| formula | space group | case | method | remark | result |
|---|---|---|---|---|---|
| Cu2ZnBr4 | I-42m, #121 | - | r²SCAN+D3(BJ) | without LO-TO splitting | highest-frequency Γ mode without LO–TO splitting 211 cm^-1 |
| Ba2AgAuSb2 | Pc, #7 | uniaxially strained by +0.5% along [100] | hybrid DFT (HSE06) | - | calculated band-gap energy 0.34 eV |
| VNi3Se4 | P-43m, #215 | - | hybrid DFT (HSE06) | - | volume per atom 19.9 Å^3/atom |
| Y2CuAgSn | Amm2 | at 6 GPa | DFT-PBEsol | - | volume per atom 20.3 Å^3/atom |